r²SCAN gives rhombohedral CdAlAsSe in R3m (on the lattice of ZnAlAsSe) a mean distance to the nearest neighbour of 2.393 Å and a mean distance from the Cd site to its 4 nearest neighbours of 2.541 Å.
r²SCAN predicts that hexagonal Au<sub>5</sub>Ag in P-62m (+0.75% shear strain between [0001] and [11-20]) has a mean distance to the nearest neighbour of 2.896 Å, a shortest distance from Au to its first shell of neighbours of 2.896 Å and a longest distance from Au to its first shell of neighbours of 2.945 Å.
r²SCAN predicts that rhombohedral Ag<sub>5</sub>Sn in R32 (+3.6% biaxial strain in the (10-10) plane, other dimensions held) has a mean distance to the nearest neighbour of 2.950 Å, a shortest distance from Ag to its first shell of neighbours of 2.940 Å and a longest distance from Ag to its first shell of neighbours of 3.057 Å.
HSE06+D3 gives tetragonal OsO<sub>4</sub> in I-42m (at 8 GPa) (remark: doubtful: two programs disagree under rVV10) a mean distance to the nearest neighbour of 1.696 Å, a shortest distance from O to its first shell of neighbours of 1.696 Å and a longest distance from O to its first shell of neighbours of 1.696 Å.
r²SCAN gives rhombohedral Sr<sub>2</sub>PdCu in R3m (-3% biaxial strain in the (11-20) plane, other dimensions held) a mean distance to the nearest neighbour of 2.800 Å, a shortest distance from Pd to its first shell of neighbours of 2.475 Å and a longest distance from Pd to its first shell of neighbours of 2.493 Å.
GGA-PBEsol predicts that LiSn2Br5 in P-1 (on the lattice of LiSn2Cl5) has a mean distance to the nearest neighbour of 2.652 Å and a mean distance from the Br site to its first shell of neighbours of 2.804 Å.
r²SCAN gives MAX-phase Mo<sub>2</sub>GaC (+2% biaxial strain in the (0001) plane, other dimensions held) a mean distance to the nearest neighbour of 2.296 Å, a shortest distance from Ga to its first shell of neighbours of 2.789 Å and a longest distance from Ga to its first shell of neighbours of 3.116 Å.
GGA-PBEsol gives tetragonal ScIr<sub>2</sub>Ga<sub>2</sub> in I4/mmm (on the lattice of LaIr2Ga2) a mean distance to the nearest neighbour of 2.635 Å and a mean distance from the Sc site to its 16 nearest neighbours of 3.286 Å.
r²SCAN gives rhombohedral PbGeSi<sub>3</sub> in R3m (on the lattice of SnGeSi3) a mean distance to the nearest neighbour of 2.402 Å and a mean distance from the Pb site to its 4 nearest neighbours of 2.589 Å.
r²SCAN predicts that Mg3SnS4 in P4/mmm (+5.4% shear strain between [100] and [001]) has a mean distance to the nearest neighbour of 2.589 Å, a shortest distance from S to its first shell of neighbours of 2.529 Å and a longest distance from S to its first shell of neighbours of 2.817 Å.
r²SCAN gives fluorite-type LuH2 in Fm-3m (+4.5% shear strain between [001] and [110]) a mean distance to the nearest neighbour of 2.140 Å, a shortest distance from Lu to its first shell of neighbours of 2.140 Å and a longest distance from Lu to its first shell of neighbours of 2.186 Å.
r²SCAN predicts that trigonal CaTlO<sub>6</sub>Br in P312 (on the lattice of CaTlO6I) has a mean distance to the nearest neighbour of 1.936 Å and a mean distance from the Br site to its 6 nearest neighbours of 1.813 Å.